orthorhombic RhAgCu5Al in #25, shear strain of +3.38% between the [010] and [001] directions / SevenNet-l3i5 (machine-learned potential) / energy relative to the unstrained cell 2.014 meV/atom / shear stress 1.439 GPa
rhombohedral AlGa4NP4 in #160, (0001) biaxial strain, ε∥ = -4.5%, ε⊥ = 0 / PBEsol / energy relative to the unstrained cell 58.80 meV/atom / mean in-plane stress, positive in tension -12.63 GPa
tetragonal HfRh4In2Si in #123, (001) in-plane biaxial strain of +2% / PET-OMat-S (machine-learned potential) / energy relative to the unstrained cell 6.534 meV/atom / mean in-plane stress, positive in tension 2.915 GPa
FrAgSnCl2F4 in C2, +1.6% biaxial strain in the (001) plane / r²SCAN / energy relative to the unstrained cell 1.190 meV/atom / mean in-plane stress, positive in tension 0.469 GPa
TiO2(B) in #12, shear strain of +6.75% between the [001] and [010] directions / Buckingham (force field) / energy relative to the unstrained cell 6.216 meV/atom / shear stress 2.557 GPa
stannite Cu2ZnSiTe4 in #121, (001) in-plane biaxial strain of +2.4% / SevenNet-l3i5 (machine-learned potential) / energy relative to the unstrained cell 5.403 meV/atom / mean in-plane stress, positive in tension 1.296 GPa
Nb2C in P-3m1, +3.6% shear strain between [1-100] and [11-20] / PET-OMat-S (machine-learned potential) / energy relative to the unstrained cell 7.601 meV/atom / shear stress 4.643 GPa
orthorhombic Zn5Ir6Al in #71, under uniaxial strain of +2% in the [100] direction / SevenNet-0 (machine-learned potential) / energy relative to the unstrained cell 2.604 meV/atom / uniaxial stress, positive in tension 3.233 GPa
delafossite LaCuO2 in #166, (11-20) in-plane biaxial strain of +3% / vdW-DF / energy relative to the unstrained cell 18.51 meV/atom / mean in-plane stress, positive in tension 4.995 GPa
rock-salt CdO, (001) in-plane biaxial strain of +1% / PET-OMat-S (machine-learned potential) / energy relative to the unstrained cell 1.284 meV/atom / mean in-plane stress, positive in tension 1.495 GPa
orthorhombic SrCuSe2 in #63, (001) in-plane biaxial strain of +2.4% / SevenNet-l3i5 (machine-learned potential) / energy relative to the unstrained cell 6.008 meV/atom / mean in-plane stress, positive in tension 1.414 GPa
cubic Pd6Cu2B in #225, (001) in-plane biaxial strain of +2% / r²SCAN (remark: doubtful) / energy relative to the unstrained cell 3.901 meV/atom
AgSnGaF6 in P3, +0.75% biaxial strain in the (0001) plane / r2SCAN+rVV10 / energy relative to the unstrained cell 0.299 meV/atom / mean in-plane stress, positive in tension 0.895 GPa
monoclinic In4AlGa5As8Bi2 in #5, shear strain of +0.75% between the [010] and [100] directions / PET-MAD-S 1.6 (machine-learned potential) / energy relative to the unstrained cell 0.167 meV/atom / shear stress 0.283 GPa
NiAuAgIn2 in P3m1, -2% uniaxial strain along [11-20] / PET-OMat-S (machine-learned potential) / energy relative to the unstrained cell 0.572 meV/atom / uniaxial stress, positive in tension -0.468 GPa
Ga4AlAs3Sb2 in Imm2, +1.5% biaxial strain in the (100) plane / r²SCAN / energy relative to the unstrained cell 4.726 meV/atom / mean in-plane stress, positive in tension 2.048 GPa